Simulation summary

We ran r2SCAN on an O atom (bonded to 1 In, 1 Ga and 1 Zn at 1.79 to 2.11 Å) in amorphous InGaZnO4 of low density (4.75 g/cm³) (defect-free, quenched sample 5) (remark: such values missed their lab check; a learned potential made the glass) and found that its C_Q (e²qQ/h) of ¹⁷O is 5.24 MHz and its asymmetry parameter η of the electric field gradient tensor is 0.46. When an O atom (bonded to 4 In at 2.10 to 2.32 Å) in amorphous InGaZnO_x (In/Ga/Zn molar ratio 4/2/3) (sample 1, generated by quenching, no defect introduced) is calculated with HSE06 on r2SCAN geometries (remark: such values missed their lab check; a learned potential made the glass; the sign means little, as η is near 1), the C_Q (e²qQ/h) of ¹⁷O is -2.03 MHz. When an O atom (bonded to 3 In and 1 Zn; 3.38 Å from the defect) at interstitial H (charge -1; as a hydroxyl; nearest metals Zn at 2.5 Å, Ga at 2.8 Å, In at 2.8 Å, In at 3.0 Å and In at 3.0 Å) in amorphous In-Ga-Zn oxide (In:Ga:Zn = 2:1:1) is calculated with LAK on r2SCAN geometries (remark: such values missed their lab check; a learned potential made the glass; it may ionize in a larger cell; metals trap two of the electrons, and in HSE06 such forms are almost never as stable as charge +1), the C_Q (e²qQ/h) of ¹⁷O is -2.34 MHz. We ran HSE06 on r2SCAN geometries on an O atom (bonded to 2 In and 1 Ga at 1.90 to 2.22 Å) in amorphous In-Ga-Zn oxide (In:Ga:Zn = 3:1:2) (defect-free, quenched sample 5) (remark: such values missed their lab check; a learned potential made the glass; the sign means little, as η is near 1) and found that its C_Q (e²qQ/h) of ¹⁷O is -3.43 MHz. We ran r2SCAN on an O atom (bonded to 3 In and 1 Zn; 3.36 Å from the defect) at an O vacancy (charge 0; the missing O was bonded to 2 In, 1 Ga and 1 Zn; nearest metals In at 1.6 Å, In at 2.0 Å, Zn at 2.5 Å, Ga at 2.8 Å and Zn at 3.6 Å) in amorphous InGaZnO_x (In/Ga/Zn molar ratio 5/1/3) (remark: such values missed their lab check; a learned potential made the glass) and found that its C_Q (e²qQ/h) of ¹⁷O is 1.35 MHz and its asymmetry parameter η of the electric field gradient tensor is 0.77. When an O atom (bonded to 3 In and 1 Ga at 1.97 to 2.26 Å) in amorphous In-Ga mixed oxide with a molar In-to-Ga ratio of 1:1 (sample 4, generated by quenching, no defect introduced) is calculated with HSE06 on r2SCAN geometries (remark: such values missed their lab check; a learned potential made the glass), the C_Q (e²qQ/h) of ¹⁷O is 2.47 MHz. When an O atom (bonded to 1 Ga and 3 Zn; 2.87 Å from the defect) at an O vacancy holding one H (charge -1; as H on metal; the missing O was bonded to 1 In and 3 Zn; nearest metals Zn at 1.6 Å, Zn at 1.8 Å, In at 2.0 Å, Zn at 2.1 Å and Zn at 3.5 Å) in amorphous InGaZnO_x (In/Ga/Zn molar ratio 1/1/4) is calculated with r2SCAN (remark: such values missed their lab check; a learned potential made the glass; it may ionize in a larger cell; metals trap two of the electrons, and in HSE06 such forms are almost never as stable as charge +1), the C_Q (e²qQ/h) of ¹⁷O is -2.72 MHz and the asymmetry parameter η of the electric field gradient tensor is 0.21. We ran r2SCAN on an O atom (bonded to 4 In; 3.80 Å from the defect) at interstitial H (charge +1; as a hydroxyl; nearest metals Zn at 2.2 Å, In at 2.5 Å, In at 2.6 Å, In at 2.7 Å and In at 2.9 Å) in amorphous InGaZnO_x (In/Ga/Zn molar ratio 10/1/1) (remark: such values missed their lab check; a learned potential made the glass) and found that its C_Q (e²qQ/h) of ¹⁷O is 1.96 MHz and its asymmetry parameter η of the electric field gradient tensor is 0.45. When an O atom (bonded to 2 Ga and 1 Zn; 2.72 Å from the defect) at an O vacancy holding one H (charge +1; as H on metal; the missing O was bonded to 1 In, 1 Ga and 1 Zn; nearest metals Ga at 1.8 Å, In at 2.1 Å, Zn at 2.5 Å, Ga at 2.8 Å and Zn at 3.4 Å) in amorphous InGaZnO_x (In/Ga/Zn molar ratio 1/2/1) is calculated with r2SCAN (remark: such values missed their lab check; a learned potential made the glass; the sign means little, as η is near 1), the C_Q (e²qQ/h) of ¹⁷O is -2.79 MHz and the asymmetry parameter η of the electric field gradient tensor is 0.93. When an O atom (neighbours Ga at 1.81 Å (which has 4 O), Zn at 2.04 Å (4 O), Zn at 2.14 Å (4 O), In at 2.15 Å (6 O); 2.49 Å from the defect) at interstitial H (charge -1; as H on metal; nearest metals Zn at 1.7 Å, Zn at 1.7 Å, Ga at 2.5 Å, Zn at 3.0 Å and Ga at 3.2 Å) in amorphous In-Ga-Zn oxide (In:Ga:Zn = 1:1:2) is calculated with HSE06 on r2SCAN geometries (remark: such values missed their lab check; a learned potential made the glass; usually not the lowest form at this charge; the sign means little, as η is near 1), the C_Q (e²qQ/h) of ¹⁷O is -4.14 MHz and the asymmetry parameter η of the electric field gradient tensor is 0.98. When an O atom (bonded to 2 Ga and 2 Zn; 2.50 Å from the defect) at an O vacancy holding one H (charge -1; as H on metal; the missing O was bonded to 2 Ga and 2 Zn; nearest metals Ga at 1.8 Å, Ga at 2.2 Å, Zn at 2.4 Å, Zn at 2.6 Å and Zn at 2.9 Å) in amorphous InGaZnO_x (In/Ga/Zn molar ratio 1/3/6) is calculated with LAK on r2SCAN geometries (remark: such values missed their lab check; a learned potential made the glass; metals trap two of the electrons, and in HSE06 such forms are almost never as stable as charge +1), the C_Q (e²qQ/h) of ¹⁷O is 2.31 MHz. We ran HSE06 on r2SCAN geometries on an O atom (bonded to 2 In and 1 Ga at 1.85 to 2.19 Å) in amorphous In-Ga-Zn oxide (In:Ga:Zn = 2:2:1) (defect-free, quenched sample 2) (remark: such values missed their lab check; a learned potential made the glass) and found that its C_Q (e²qQ/h) of ¹⁷O is 3.36 MHz. We ran HSE06 on r2SCAN geometries on an O atom (bonded to 3 Ga at 1.86 to 1.90 Å) (the highest in coupling of 3 such) in amorphous Ga-Zn mixed oxide with a molar Ga-to-Zn ratio of 5:1 (sample 2, generated by quenching, no defect introduced) (remark: such values missed their lab check; a learned potential made the glass) and found that its C_Q (e²qQ/h) of ¹⁷O is 5.71 MHz. When an O atom (bonded to 3 In at 2.03 to 2.07 Å) (the higher in coupling of 2 such) in amorphous In2O3 (defect-free, quenched sample 2) is calculated with r2SCAN (remark: such values missed their lab check; a learned potential made the glass), the C_Q (e²qQ/h) of ¹⁷O is 6.15 MHz and the asymmetry parameter η of the electric field gradient tensor is 0.15. When an O atom (bonded to 2 Ga and 1 Zn; 3.32 Å from the defect) at an O vacancy (charge 0; the missing O was bonded to 1 In and 2 Ga; nearest metals In at 1.4 Å, Ga at 2.0 Å, Ga at 2.5 Å, Zn at 3.5 Å and Ga at 3.5 Å) in amorphous InGaZnO_x (In/Ga/Zn molar ratio 2/3/1) is calculated with HSE06 on r2SCAN geometries (remark: such values missed their lab check; a learned potential made the glass), the C_Q (e²qQ/h) of ¹⁷O is 5.75 MHz. When an O atom (bonded to 2 In and 1 Ga; 2.77 Å from the defect) at interstitial H (charge -1; as H on metal; nearest metals In at 1.8 Å, In at 2.2 Å, Ga at 2.3 Å, In at 2.6 Å and Ga at 3.5 Å) in amorphous In-Ga mixed oxide with a molar In-to-Ga ratio of 2:1 is calculated with r2SCAN (remark: such values missed their lab check; a learned potential made the glass; usually not the lowest form at this charge; the sign means little, as η is near 1), the C_Q (e²qQ/h) of ¹⁷O is -3.35 MHz and the asymmetry parameter η of the electric field gradient tensor is 0.93. When an O atom (bonded to 4 In; 2.78 Å from the defect) at an O vacancy holding two H (charge 0; as two H on metals; the missing O was bonded to 1 In and 3 Zn; nearest metals Zn at 1.9 Å, Zn at 2.1 Å, In at 2.1 Å, Zn at 2.8 Å and Zn at 3.3 Å) in amorphous InGaZnO_x (In/Ga/Zn molar ratio 3/1/1) is calculated with r2SCAN (remark: such values missed their lab check; a learned potential made the glass), the C_Q (e²qQ/h) of ¹⁷O is 1.74 MHz and the asymmetry parameter η of the electric field gradient tensor is 0.73.